Calculated properties

Compound; Case; Theory; Remark; Result
bare tungsten(110); "reaction C5H13O2Si* → C3H7* + C2H6O2Si* at a full inhibitor layer of trimethoxy(propyl)silane (bound by Si(nPr)(OMe)3 → SiC5H13O2* + CH2O* + ½ H2; 2.0 per nm²), simulation cell cross-section 1.48 nm²"; transition-state theory on rev-vdW-DF2//r2SCAN+rVV10; "r2SCAN+rVV10 missed its lab check on layers' densities and losses; an unconfirmed saddle; the products may lie far above their lowest places; with estimated vibrations"; log10 of the reverse rate constant in s⁻¹ (250 °C) 10.9
bare ruthenium(0001); "reaction RuCp2 → C10H9Ru* + H* (by C-H scission; RuCp2 = bis(cyclopentadienyl)ruthenium), lateral cell area 1.01 nm², under 10 Pa of gas"; transition-state theory on rev-vdW-DF2//r2SCAN+rVV10; "this method missed its lab check on sticking probabilities; a higher saddle may lie on the way"; "log10 of the reverse rate constant in s⁻¹ (250 °C) 7.9; log10 of the reaction probability per collision (250 °C) 0.0"